Simulation summary

the gas-phase reaction Ti(GeH3)Cl3 → TiCl3 + GeH3 / PBE0-D3(BJ) / Ti-Ge distance to the leaving ligand in the reactant 2.579 Å / total Wiberg-Mayer bond order to the leaving ligand 0.92 / relaxed force constant of the bond that breaks 117 N/m / Bader charge on the leaving ligand in the reactant -0.14 e / electronic dissociation energy to unrelaxed fragments 170 kJ/mol